Simulation summary

Compound; Symmetry; System; Functional; Remark; Result
rhodium aluminide (RhAl); Pm-3m, cubic; H atoms randomly occupying interstitial sites, 6.1 per 100 lattice sites; DFT (PBEsol); -; "minimum interatomic distance r_min for H-H pairs 1.98 angstrom; d_min(H–Al) 2.01 angstrom; d_min(H–Rh) 1.64 angstrom; minimum interatomic distance r_min for Al-Al pairs 2.87 angstrom; d_min(Al–Rh) 2.45 angstrom; minimum interatomic distance r_min for Rh-Rh pairs 2.84 angstrom"
regular Si–O bond near the interface between amorphous InGaZnO4 and amorphous SiO2 on top of it; -; 0.4 Å into the amorphous InGaZnO4 from interface 1, total charge 0, reaction: Si-O + H2 → Si-H + H-O; HSE06 hybrid DFT; "one path at one site in one model; not checked against measurements"; "activation barrier in the forward direction 1.71 eV; E_a,rev 1.82 eV; reaction energy -0.12 eV"
chlorinated monoclinic HfO2(-111) surface at a Cl coverage of 9.2 nm⁻²; -; reaction Hf* + Cl* + H2(g) → HfH* + HCl(g) at a top Hf atom (originally bonded to 4 O and 3 Cl), 1.31 nm² cell; rev-vdW-DF2//r2SCAN+rVV10; "not checked against measurements; includes the strain of a crowded layer; may include a rearrangement of the surface"; ΔE of ligand uptake 0.64 eV
CH2CCO_ads on rhodium (111); -; -; detailed balance with unit sticking on RPBE//rev-vdW-DF2; the same calculation in rev-vdW-DF2 missed its lab check on binding energies; "common logarithm of the desorption rate coefficient k_des in s⁻¹ at 200 °C -3.5; common logarithm of the desorption rate coefficient k_des in s⁻¹ at 300 °C 0.2; common logarithm of the desorption rate coefficient k_des in s⁻¹ at 400 °C 2.8"